Simulation summary

Calculations on In₃AlNAs₃ (P3m1, no. 156) (under biaxial strain of -1.2% in the (0001) plane) with r2SCAN meta-GGA yield an energy difference ΔE with respect to the unstrained lattice of 2.867 meV per atom and an average in-plane stress (tensile positive) of -1.619 GPa.

With GGA-PBEsol, we obtain for CaCu₃O₄ (Cmmm, no. 65) (uniaxial strain ε = -0.5% along [010]) (remark: doubtful) an energy difference ΔE with respect to the unstrained lattice of 0.260 meV per atom and a uniaxial stress (tension positive) of -1.357 GPa.

Calculations on ordered Ge₀.₁₂₅Si₀.₈₇₅ (R3̄m, no. 166) (under biaxial strain of +1.6% in the (0001) plane) with SevenNet-l3i5 (machine-learned potential) yield an energy difference ΔE with respect to the unstrained lattice of 4.191 meV per atom and an average in-plane stress (tensile positive) of 1.744 GPa.

Calculations on C₆FI₂N₃O₆ (C2, no. 5) (uniaxial strain ε = -1% along [001]) with r2SCAN+D3(BJ) yield an energy difference ΔE with respect to the unstrained lattice of 0.049 meV per atom and a uniaxial stress (tension positive) of -0.102 GPa.

Calculations on Mo₂O₃ (R3̄c, no. 167) (uniaxial strain ε = -1% along [112̄0]) with PET-MAD-S 1.6 (machine-learned potential) yield an energy difference ΔE with respect to the unstrained lattice of 0.713 meV per atom and a uniaxial stress (tension positive) of -2.349 GPa.

Calculations on CuAl2-type FeGe₂ (+1.5% shear deformation between [110] and [001]) with r2SCAN meta-GGA (remark: doubtful) yield an energy difference ΔE with respect to the unstrained lattice of 0.562 meV per atom and a shear stress of 0.789 GPa.

With SevenNet-l3i5 (machine-learned potential), we obtain for NiCo₄Ge₂ (R3̄m, no. 166) (under biaxial strain of -0.75% in the (0001) plane) an energy difference ΔE with respect to the unstrained lattice of 1.507 meV per atom and an average in-plane stress (tensile positive) of -2.620 GPa.

With MACE-MPA-0 (machine-learned potential), we obtain for Cu3AsS4 (P-43m) (-1.6% biaxial strain in the (001) plane) an energy difference ΔE with respect to the unstrained lattice of 1.804 meV per atom and an average in-plane stress (tensile positive) of -0.965 GPa.

Calculations on TiAu₄ (I4/m, no. 87) (under biaxial strain of +2% in the (001) plane, other dimensions fixed) with PET-MAD-S 1.6 (machine-learned potential) yield an energy difference ΔE with respect to the unstrained lattice of 11.14 meV per atom and an average in-plane stress (tensile positive) of 5.059 GPa.

With SevenNet-l3i5 (machine-learned potential), we obtain for Sr2Ta2O7 (Cmc21) (-0.75% uniaxial strain along [010]) an energy difference ΔE with respect to the unstrained lattice of 0.423 meV per atom and a uniaxial stress (tension positive) of -1.107 GPa.

Calculations on AgCuAu₃Sn₃ (P3m1, no. 156) (under biaxial strain of -1.5% in the (101̄0) plane) with GGA-PBEsol (remark: doubtful) yield an energy difference ΔE with respect to the unstrained lattice of 2.383 meV per atom.

Calculations on NbIrCo₂ (Amm2, no. 38) (uniaxial strain ε = -1% along [010]) with SevenNet-0 (machine-learned potential) yield an energy difference ΔE with respect to the unstrained lattice of 0.693 meV per atom and a uniaxial stress (tension positive) of -1.643 GPa.

Calculations on Cs₄CdZnGe₂ (C2/m, no. 12) (under biaxial strain of -3% in the (001) plane) with PET-OMAD-S (machine-learned potential) yield an energy difference ΔE with respect to the unstrained lattice of 6.037 meV per atom and an average in-plane stress (tensile positive) of -0.833 GPa.

With r2SCAN meta-GGA, we obtain for Co₂Ni₃Si₁₀ (Immm, no. 71) (under biaxial strain of +2.4% in the (001) plane) (remark: doubtful) an energy difference ΔE with respect to the unstrained lattice of 15.26 meV per atom.

With PET-OMat-S (machine-learned potential), we obtain for HfNi₂Si₂ (I4/mmm, no. 139) (uniaxial ε_[100] = +1.5%, ε_⊥ = 0) an energy difference ΔE with respect to the unstrained lattice of 2.194 meV per atom and a uniaxial stress (tension positive) of 3.393 GPa.

With r2SCAN meta-GGA, we obtain for Ta₂Co (I4/mcm, no. 140) (under biaxial strain of -2% in the (110) plane) an energy difference ΔE with respect to the unstrained lattice of 12.78 meV per atom and an average in-plane stress (tensile positive) of -6.728 GPa.

Calculations on CaH₂ (Fm3̄m, no. 225) (under biaxial strain of +1% in the (001) plane) with LAK yield an energy difference ΔE with respect to the unstrained lattice of 1.230 meV per atom and an average in-plane stress (tensile positive) of 1.206 GPa.

Calculations on MgLa₂Co₂ (Cmmm, no. 65) (uniaxial ε_[001] = +2.4%, ε_⊥ = 0) with SevenNet-l3i5 (machine-learned potential) yield an energy difference ΔE with respect to the unstrained lattice of 2.810 meV per atom and a uniaxial stress (tension positive) of 1.581 GPa.

With rev-vdW-DF2, we obtain for Hf₂Zr₂Se₇Te (Pm, no. 6) (uniaxial strain ε = -1.5% along [100]) an energy difference ΔE with respect to the unstrained lattice of 1.784 meV per atom and a uniaxial stress (tension positive) of -1.457 GPa.

With GGA-PBEsol, we obtain for Ba₃SrTaNbO₉ (P3m1, no. 156) (under biaxial strain of +3% in the (0001) plane, other dimensions fixed) an energy difference ΔE with respect to the unstrained lattice of 20.80 meV per atom and an average in-plane stress (tensile positive) of 7.009 GPa.

Calculations on TiTaIrNi₅ (Pmm2, no. 25) (under biaxial strain of -1.5% in the (010) plane, other dimensions fixed) with HSE06 hybrid DFT yield an energy difference ΔE with respect to the unstrained lattice of 9.769 meV per atom and an average in-plane stress (tensile positive) of -8.979 GPa.

With rigid-ion Morse (force field), we obtain for α-SrAl₂O₄ (under biaxial strain of -1% in the (010) plane) an energy difference ΔE with respect to the unstrained lattice of 1.091 meV per atom and an average in-plane stress (tensile positive) of -1.310 GPa.

With r2SCAN meta-GGA, we obtain for Ir₁₂Co₂Ni (I4/m, no. 87) (under biaxial strain of +1.6% in the (001) plane) (remark: doubtful) an energy difference ΔE with respect to the unstrained lattice of 11.44 meV per atom and an average in-plane stress (tensile positive) of 8.176 GPa.

With MACE-MPA-0 (machine-learned potential), we obtain for ordered Zr₀.₅Ti₂.₅S₄ (Cmmm, no. 65) (uniaxial strain ε = -1.5% along [001]) an energy difference ΔE with respect to the unstrained lattice of 1.199 meV per atom and a uniaxial stress (tension positive) of -1.516 GPa.